Simulation summary

We ran HSE06+D3 on CH4N2Se in No. 113 (+3% (001) biaxial strain) (remark: doubtful) and found that its average electron effective mass is 1.88 mₑ.